Calculated properties

Crystal	Symmetry	Case	Functional	Remark	Result
GeSi10C5	P3m1, trigonal	under 12 GPa pressure	HSE06 hybrid DFT	-	DOS near EF (about ±0.4 eV) 0.181 states/eV per atom
Fe14CoGa	Cmmm, orthorhombic	-	optPBE-vdW	-	DOS near EF (about ±0.4 eV) 0.913 states/eV per atom; spin polarization ratio near the Fermi energy 6.77 %; highest spin magnetic moment among all atomic sites 2.246 μB
AuAlF5	P4/n, tetragonal	-	HSE06+D3(BJ)	doubtful: differences from other cells or methods may come from unequal k-meshes, smearings or other settings	DOS near EF (about ±0.4 eV) 0.087 states/eV per atom
Bi3Se3O	P6_3/m, hexagonal	-	WC	doubtful	DOS near EF (about ±0.4 eV) 0.304 states/eV per atom